First-principles data

## ScNiPtGa (P-3m1)
r²SCAN results
Pt-site V_zz: -20.2 ×10²¹ V/m²
asymmetry parameter of the electric field gradient at Pt: 0.00

## monoclinic Sr2AlSiP (P2_1/m), mobile holes (h⁺)
HSE06 + spin-orbit coupling results
300 K Seebeck coefficient when doped to 1e+21 carriers per cubic centimeter: 18 μV/K

## hexagonal Ta2MnAl3 (P6_3/mmc)
r2SCAN + spin-orbit coupling results
local orbital moment on Ta for spin quantisation along the c axis: 0.000 μ_B
local orbital moment on Mn for spin quantisation along the c axis: 0.044 μ_B
orbital magnetic moment of tantalum with spins along the a axis: 0.009 μ_B
orbital magnetic moment of manganese with spins along the a axis: 0.072 μ_B

## Y6AlSi2 (Immm)
r²SCAN results
single-crystal elastic constant C22: 106 GPa

## Ba3(BO3)P (P63/mmc), O on P's site
r2SCAN with HSE06 band edges results
classical barrier for nonradiative hole capture in charge state 0: 0.11 eV

## orthorhombic MgZnSe2 (Pmn2_1)
r2SCAN+rVV10 and r2SCAN results
polaronic hole mass: 1.3 m_0

## tetragonal Be4Te3Se (P-4m2)
r2SCAN + spin-orbit coupling results
intrinsic carrier concentration n_i at T = 900 K: 1.3e+14 cm⁻³

## monoclinic Mg2MoO4(SeO3) (P2_1)
r²SCAN results
1D u_rms(Mg) at 0 K: 0.053 angstrom
1D u_rms(Mo) at 0 K: 0.037 angstrom
1D u_rms(Se) at 0 K: 0.039 angstrom
1D u_rms(O) at 0 K: 0.064 angstrom

## non-crystalline Fe66B16P12Zr6
r²SCAN results
remark: a learned potential made the glass; the density missed its lab check
mean coordination by solid-angle shells: 11.760
mean bond length by solid-angle shells: 2.517 Å

## TaN(10-10) [P-62m]/cubic NdB6(111) interface
r2SCAN+rVV10 results
separation work: 3.24 J/m2
minimum atom–atom distance between film and substrate: 2.23 angstrom
contact potential: 0.47 eV

## tetragonal Pd6AuGe (P4/mmm)
r²SCAN results
Au-site V_zz: 4.60 ×10²¹ V/m²
asymmetry parameter of the electric field gradient at Au: 0.00
modulus of the gold nuclear quadrupole coupling e²Qq/h: 60.9 MHz
highest-frequency Au NQR line: 30.4 MHz

## MnCoSb (P4/nmm)
r2SCAN + spin-orbit coupling results
magneto-crystalline anisotropy energy density K_MCA: 0.17 MJ/m³
E_MCA: 0.027 meV per magnetic atom
magnetocrystalline anisotropy field μ₀H_A: 0.37 T
magnetic hardness parameter κ: 0.39
upper limit of the energy product: 237 kJ/m³